orthorhombic Bi2S3 (space group Pccn, no. 56), +1.6% (001) biaxial strain by MACE-MPA-0 (machine-learned potential) → total energy per atom referenced to zero strain 2.210 meV/atom, average in-plane stress (σ_xx + σ_yy)/2 (tensile > 0) 0.718 GPa
trigonal As2Cd2Sr (space group P-3m1, no. 164), ε_[0001] = -0.8%, uniaxial by r2SCAN → total energy per atom referenced to zero strain 0.529 meV/atom, stress along the uniaxial loading direction (positive for tension) -0.614 GPa
trigonal CGe4Si (space group P3m1, no. 156), -2% (0001) biaxial strain by PET-MAD-S 1.6 (machine-learned potential) → total energy per atom referenced to zero strain 8.076 meV/atom, average in-plane stress (σ_xx + σ_yy)/2 (tensile > 0) -3.599 GPa
Ag3NO3Se (space group R3c), +1.5% uniaxial strain along [1-100], other dimensions held by PBEsol → total energy per atom referenced to zero strain 0.533 meV/atom, stress along the uniaxial loading direction (positive for tension) 1.072 GPa
orthorhombic Cu2Rh5 (space group Immm, no. 71), ε_[001] = +1.2%, uniaxial by PET-OMAD-S (machine-learned potential) → total energy per atom referenced to zero strain 1.696 meV/atom, stress along the uniaxial loading direction (positive for tension) 3.330 GPa
rhombohedral ordered Mg0.25Hg0.75S0.5Se0.5 (space group R3m, no. 160), +2% (0001) biaxial strain by r2SCAN → total energy per atom referenced to zero strain 5.856 meV/atom, average in-plane stress (σ_xx + σ_yy)/2 (tensile > 0) 1.751 GPa
tetragonal Au2InZr3 (space group P4/mmm, no. 123), uniaxial ε_[001] = +2%, ε_⊥ = 0 by PBEsol (remark: doubtful) → total energy per atom referenced to zero strain 4.509 meV/atom
trigonal CGe4Si7 (space group P3m1, no. 156), +1.5% (0001) biaxial strain, out-of-plane dimension fixed by PBEsol → total energy per atom referenced to zero strain 5.611 meV/atom, average in-plane stress (σ_xx + σ_yy)/2 (tensile > 0) 3.085 GPa
rhombohedral PdPt2Sb2 (space group R-3m, no. 166), ε_[11-20] = -1%, uniaxial by SevenNet-0 (machine-learned potential) → total energy per atom referenced to zero strain -0.043 meV/atom, stress along the uniaxial loading direction (positive for tension) 0.051 GPa
orthorhombic InS (space group Pnnm, no. 58), +1.5% shear, axes [010] and [001] by MACE-MPA-0 (machine-learned potential) → total energy per atom referenced to zero strain 0.291 meV/atom, shearing stress 0.250 GPa
orthorhombic Se3Sn2Sr (space group Immm, no. 71), ε_[010] = -1.2%, uniaxial by PET-OMAD-S (machine-learned potential) → total energy per atom referenced to zero strain 1.585 meV/atom, stress along the uniaxial loading direction (positive for tension) -1.554 GPa
trigonal Nb2Ti3V4 (space group P-3m1, no. 164), -1% (0001) biaxial strain by PET-OMat-S (machine-learned potential) → total energy per atom referenced to zero strain 0.905 meV/atom, average in-plane stress (σ_xx + σ_yy)/2 (tensile > 0) -0.768 GPa
trigonal Nb2O6Sr (space group P-31m, no. 162), -0.8% (0001) biaxial strain by SevenNet-0 (machine-learned potential) → total energy per atom referenced to zero strain 1.309 meV/atom, average in-plane stress (σ_xx + σ_yy)/2 (tensile > 0) -1.743 GPa
tetragonal O4SnSr2 (space group P42/ncm, no. 138), +2.4% (001) biaxial strain by rigid-ion Morse (force field) (remark: doubtful) → total energy per atom referenced to zero strain 10.01 meV/atom, average in-plane stress (σ_xx + σ_yy)/2 (tensile > 0) 4.098 GPa
wurtzite-derived Mg2N3P, ε_[010] = +2.4%, uniaxial by r2SCAN → total energy per atom referenced to zero strain 4.151 meV/atom, stress along the uniaxial loading direction (positive for tension) 5.346 GPa
Mn2Ga2Si (space group P-3m1), -1% biaxial strain in the (0001) plane by PBEsol → total energy per atom referenced to zero strain 3.244 meV/atom, average in-plane stress (σ_xx + σ_yy)/2 (tensile > 0) -3.601 GPa
tetragonal CaCoP2Rh (space group I-4m2, no. 119), +1.5% (100) biaxial strain, out-of-plane dimension fixed by PET-OMat-S (machine-learned potential) → total energy per atom referenced to zero strain 5.116 meV/atom, average in-plane stress (σ_xx + σ_yy)/2 (tensile > 0) 3.361 GPa
hexagonal C2SeSnTa4 (space group P-6m2, no. 187), ε_[1-100] = +3%, uniaxial by PBEsol (remark: doubtful) → total energy per atom referenced to zero strain 8.028 meV/atom
triclinic Cr3Se4 (space group P-1, no. 2), +3% (001) biaxial strain, out-of-plane dimension fixed by PET-OMat-S (machine-learned potential) (remark: doubtful) → total energy per atom referenced to zero strain 14.64 meV/atom, average in-plane stress (σ_xx + σ_yy)/2 (tensile > 0) 3.771 GPa
Mg3Cd3S4Se2 (space group P3m1), +1.5% biaxial strain in the (0001) plane by PET-OMat-S (machine-learned potential) → total energy per atom referenced to zero strain 3.043 meV/atom, average in-plane stress (σ_xx + σ_yy)/2 (tensile > 0) 1.235 GPa
K2TeBr4I2 (space group C2/m), -3% biaxial strain in the (010) plane by PET-MAD-S 1.6+D3(BJ) (machine-learned potential) → total energy per atom referenced to zero strain 5.538 meV/atom, average in-plane stress (σ_xx + σ_yy)/2 (tensile > 0) -0.835 GPa
monoclinic Cu2O4PdPt (space group P2/m, no. 10), ε_[001] = -1%, uniaxial by MACE-MPA-0 (machine-learned potential) → total energy per atom referenced to zero strain 0.518 meV/atom, stress along the uniaxial loading direction (positive for tension) -1.455 GPa
TlSe-type In0.5Ga0.5Se (space group I4/mcm, no. 140), ε_[110] = +2.4%, uniaxial by PBEsol → total energy per atom referenced to zero strain 1.592 meV/atom, stress along the uniaxial loading direction (positive for tension) 0.856 GPa
orthorhombic CuO2Sr (space group Cmcm, no. 63), ε_[001] = -1.2%, uniaxial by CHGNet 0.3.0 (machine-learned potential) → total energy per atom referenced to zero strain 0.813 meV/atom, stress along the uniaxial loading direction (positive for tension) -1.502 GPa